Computed values

CdTe (cadmium telluride) (#216), 90° Shockley partial, Burgers vector 1/6⟨112⟩, line along ⟨110⟩, glide plane (111), lowest core structure found, dipole array with cores 21 Å apart / r2SCAN (remark: not checked against measurements; the cell has little or no gap, so it may not be converged) / minimum Cd-Te bond length in the Te core: 2.75 Å / longest Cd–Te bond length in the Te dislocation core: 3.00 Å